DFT results

With r2SCAN, we obtain for Co (P63/mmc) (in uniaxial strain normal to (0001), lateral lattice held) (remark: not checked against measurements; this functional wrongly puts hcp cobalt above fcc, which may make its peak early; in PBEsol an instability sets in before the peak) a σ_ideal (uniaxial strain, first true-stress peak) of 37.1 GPa and an engineering strain corresponding to the ideal tensile strength of 30 %. With r2SCAN, we obtain for NbAl3 (I4/mmm, #139) (D0₂₂ structure, uniaxial strain normal to (110), lateral dimensions fixed) (remark: not checked against measurements) a σ_ideal (uniaxial strain, first true-stress peak) of 28.3 GPa, an engineering strain corresponding to the ideal tensile strength of 21 % and an ideal strength normalized by the longitudinal modulus of 0.085.